[DFT-HSE06] La2PN4 in Pnma: magnitude of the largest N magnetic moment within atomic spheres = 0.30 Bohr magnetons
[DFT-HSE06] Cs₂Cu₂F₇Rb in I4/mmm: magnitude of the largest Cu magnetic moment within atomic spheres = 0.83 Bohr magnetons
[DFT-HSE06] O₆PbRh₃ in Cmmm: magnitude of the largest Rh magnetic moment within atomic spheres = 0.33 Bohr magnetons
[DFT-HSE06] Cs2WF6 in P-3m1: magnitude of the largest W magnetic moment within atomic spheres = 0.95 Bohr magnetons
[DFT-HSE06] InO₆PdSr₂ in P2₁/c: magnitude of the largest Pd magnetic moment within atomic spheres = 0.34 Bohr magnetons, magnitude of the largest O magnetic moment within atomic spheres = 0.12 Bohr magnetons
[DFT-HSE06] CoO₆SrTe in C2: magnitude of the largest Co magnetic moment within atomic spheres = 0.94 Bohr magnetons
[DFT-HSE06] MgO₆RhY₂ in R3: magnitude of the largest Rh magnetic moment within atomic spheres = 0.59 Bohr magnetons
[DFT-HSE06] C₈H₁₄CuO₁₂ in P2₁: magnitude of the largest Cu magnetic moment within atomic spheres = 0.78 Bohr magnetons
[DFT-HSE06] AgF₁₂Nb₂ in P-1: magnitude of the largest Ag magnetic moment within atomic spheres = 0.67 Bohr magnetons
[DFT-HSE06] spinel Cu₃Mn₃O₈: magnitude of the largest Mn magnetic moment within atomic spheres = 2.87 Bohr magnetons, magnitude of the largest Cu magnetic moment within atomic spheres = 0.72 Bohr magnetons, magnitude of the largest O magnetic moment within atomic spheres = 0.13 Bohr magnetons
[DFT-HSE06] Sr2TaVO6 in I4/m: magnitude of the largest V magnetic moment within atomic spheres = 1.49 Bohr magnetons
[DFT-HSE06] Cs4Nb3Si4O17 in C2/m: magnitude of the largest Nb magnetic moment within atomic spheres = 0.24 Bohr magnetons
[DFT-HSE06] F₅FeSr in C2/c: magnitude of the largest Fe magnetic moment within atomic spheres = 4.08 Bohr magnetons, magnitude of the largest F magnetic moment within atomic spheres = 0.11 Bohr magnetons
[DFT-HSE06] Mn₂O₇P₂ in P2₁/c: magnitude of the largest Mn magnetic moment within atomic spheres = 4.26 Bohr magnetons
[DFT-HSE06] CrNaO₈W₂ in P2/c: magnitude of the largest Cr magnetic moment within atomic spheres = 2.44 Bohr magnetons
[DFT-HSE06] Co₂O₇P₂ in C2/c: magnitude of the largest Co magnetic moment within atomic spheres = 2.60 Bohr magnetons